First-principles data

* GdNiAl9 [P63/mmc]: PBE+U average volume per atom 17.6 Å³ per atom